r2SCAN predicts that Cs4Pb3F10 [Pc] has a maximum thickness-shear mode (TSM) coupling k² of 25.0 %, a largest transverse piezoelectric stress coefficient e$_{31}$,f of a film clamped in plane of 0.63 C/m² and a maximum piezoelectric energy-harvesting FOM (e$_{31}$,f)²/(ε_0ε_r) of 3.2 GPa.
r2SCAN gives Sr3CdZn5O9 [Cc] a maximum thickness-shear mode (TSM) coupling k² of 24.1 %, a largest transverse piezoelectric stress coefficient e$_{31}$,f of a film clamped in plane of 1.66 C/m² and a maximum piezoelectric energy-harvesting FOM (e$_{31}$,f)²/(ε_0ε_r) of 22.7 GPa.